First-principles data

Calculations on orthorhombic AlGaN$_{2}$(100) [wurtzite (11-20)]/rhombohedral Ga$_{2}$O$_{3}$(01$\bar{1}$2) with r²SCAN+rVV10 with HSE06 band edges yield a valence offset (film less substrate) of 1.35 eV and a conduction offset (film less substrate) of 1.11 eV.
Calculations on P6/mmm TiB2(10-12) on P42/mnm SnO2(100) with r²SCAN+rVV10 (remark: this method failed a lab check: work of separation) yield a work of separation of 3.99 J/m².
With r²SCAN+rVV10, we obtain for hexagonal GaN(10$\bar{1}$0) on a rhombohedral Ga$_{2}$O$_{3}$(01$\bar{1}$2) substrate, fit 3 a work of separation of 1.36 J/m², a shortest distance across of 1.91 Å and an interface dipole of -0.0249 eV.
With r2SCAN meta-GGA, we obtain for a Rh$_{2}$Si/BeTe(001) Schottky contact an interface energy of 1.35 J/m².